Compound, Space group, System, experimental value, Method, Remark, Result
Sn3TiS7Se, R3m, "ε_[0001] = -1%, uniaxial", -, B1WC, -, calculated smallest direct gap 1.383 eV
CuBC4N4 (copper(I) tetracyanoborate), P-43m, +2% biaxial (110) strain at constant perpendicular cell length, -, GGA-PBEsol, -, calculated smallest direct gap 3.330 eV
TaLi7O6, R3, shear strain of +0.75% between the [0001] and [11-20] directions, -, DSH, -, calculated smallest direct gap 8.013 eV; optical transition energy (median) 13.10 eV
ordered NaIn0.5Ga0.5Te2, Amm2, -, -, GGA-PBEsol, -, calculated smallest direct gap 0.359 eV
Zn5MgS6, C222, "ε_[001] = -3%, uniaxial", -, mBJ, -, calculated smallest direct gap 3.838 eV
In2YNaBr6, R3, -, -, DD-PBE0, -, calculated smallest direct gap 4.766 eV
WSc6O12, R-3, +1.2% equibiaxial strain in (0001), -, HSE06, -, calculated smallest direct gap 4.810 eV; elastic strain energy 2.942 meV per atom; mean in-plane stress σ∥ (positive = tensile) 3.670 GPa
BaAgCuSe2, Cmme, -, -, HSE06, -, calculated smallest direct gap 2.277 eV; orientationally averaged effective hole mass (harmonic average) 0.484 m₀
Fr4NaAg3S4, C2/m, at 1 GPa, -, HSEsol, -, calculated smallest direct gap 2.804 eV
SnSi4C5, P3m1, -, -, HSE06, -, calculated smallest direct gap 3.259 eV
Sc2BiSbS6, Cm, -, -, DD-RSH-CAM, -, calculated smallest direct gap 1.966 eV
AgCd2AlSe4, Cm, "+3% uniaxial strain along [100], other dimensions held", -, GGA-PBEsol, doubtful: the gap is so narrow that the bands may be crossed or inverted, calculated smallest direct gap 0.085 eV
CdSiCl6, R-3, -, -, GLLB-SC, -, calculated smallest direct gap 4.454 eV
Ge4Sn2Te3Se3, C2/m, -, -, HSE06, -, calculated smallest direct gap 0.450 eV
cubic stannic oxide, Pa-3, -, "SnO2 (tetragonal, P42/mnm): band gap = 3.6 eV", GW (G0W0@r²SCAN), -, calculated smallest direct gap 2.748 eV
Cd5OTe4, I-4m2, under 1.5 GPa pressure, -, HSE06, -, calculated smallest direct gap 1.363 eV